Calculated properties

SevenNet-0 (machine-learned potential) gives Mg2Hg5Se2Te5 (space group R3m) a bulk modulus K of 36 GPa.
HISS gives WNi6Sn (space group P4/mmm) a bulk modulus K of 221 GPa.
SevenNet-l3i5 (machine-learned potential) predicts that K2PF5 (space group I4mm) has a bulk modulus K of 20 GPa.
DFT-PBEsol predicts that Y3HfAl8 (space group P3m1) has a bulk modulus K of 92 GPa.
DFT-PBEsol gives GaHf2C (space group P6_3/mmc) a bulk modulus K of 149 GPa.
PET-OMAD-S (machine-learned potential) predicts that WTaGeSi3 (space group P4mm) has a bulk modulus K of 188 GPa.
DFT-PBEsol predicts that B3N2As (space group C222) has a bulk modulus K of 246 GPa.
DFT-PBEsol predicts that MgCa5 (space group P4/mmm) has a bulk modulus K of 20 GPa.
PET-OMat-S+D3(BJ) (machine-learned potential) predicts that Al3P2As (space group P-4m2) has a bulk modulus K of 83 GPa.
DFT-PBEsol gives Al2CaP2 (space group R-3m) a bulk modulus K of 71 GPa.
DFT-HSE06 predicts that Pb3ZrHf2 (space group Cmmm) has a bulk modulus K of 96 GPa.
EAM (force field) predicts that TaW7 (space group P4/mmm) has a bulk modulus K of 294 GPa.
rVV10 gives SnAl2ZnO6 (space group P-3m1) a bulk modulus K of 93 GPa.
PET-OMat-S (machine-learned potential) gives In2AlCo3Ir3Sc3 (space group Imm2) a bulk modulus K of 157 GPa.
DFT-PBEsol predicts that Sr2SnSe3 (space group P-3m1) has a bulk modulus K of 48 GPa.
DFT-PBEsol gives CdCu2GeSe2Te2 (space group Fmm2) a bulk modulus K of 59 GPa.
DFT-r2SCAN gives Ga3TiN4 (space group Pm-3m) a bulk modulus K of 230 GPa.
SevenNet-l3i5 (machine-learned potential) predicts that YNi6P4 (space group P-6m2) has a bulk modulus K of 190 GPa.
DFT-PBEsol gives Na2KPO4 (space group I-42m) a bulk modulus K of 49 GPa.
SevenNet-0 (machine-learned potential) predicts that RuBiK2O6 (space group Fm-3m) has a bulk modulus K of 95 GPa.
rigid-ion Morse (force field) predicts that Mg2SiGeO6 (space group R3) has a bulk modulus K of 194 GPa.
PET-MAD-S 1.6 (machine-learned potential) predicts that VTi2Ge6 (space group C222) has a bulk modulus K of 117 GPa.
DFT-PBEsol predicts that Ni2LaP2 (space group I4/mmm) has a bulk modulus K of 138 GPa.
PET-OMAD-S+D3(BJ) (machine-learned potential) gives RbScPH (space group P63mc) a bulk modulus K of 34 GPa.